Computed values

Ru at the Σ17 (410)[001] symmetric tilt CSL boundary in fcc Cu (substituting for Cu, 1.26 solute atoms per nm²) was studied in r2SCAN, where its d_min(Ru-Cu) equals 2.62 angstrom, its q_Bader(Ru solute) equals -0.02 e and its solute-induced expansion normal to the boundary (relative to the clean boundary) equals -0.02 angstrom.